Within HSE06-D3(BJ)//r2SCAN+rVV10, the reaction O-H* + SiH4 → O-SiH3* + H2 on amorphous SiO2 with a methylated surface, used as a model of SiOCH, having 2.8 Si-CH3 and 1.4 OH per square nanometer (simulation cell cross-section 1.45 nm²) (remark: r2SCAN+rVV10 missed its lab check on barriers; one patch of a glass that a learned potential made; the slab may have a lower form) is found to have an activation barrier (from the adsorbed state) of 1.71 eV and a transition-state energy (relative to the separated reactants) of 1.32 eV. Within ωB97M-V//r2SCAN+rVV10, the etch step (*Si)SiF3 → *SiF + SiF2(g) (SiF2 leaving; once the site has reacted with 2 F2; Ge in place of one of the site's Si neighbours) on F-terminated Si(100)-(2×1), one F per dimer atom (1.18 nm^2 surface supercell) (remark: r2SCAN+rVV10 missed its lab check on barriers) is found to have an activation barrier of 2.19 eV, a reverse barrier (from an intermediate) of 0.10 eV and an overall barrier (largest rise from any state to a later one, desorption included) of 2.34 eV.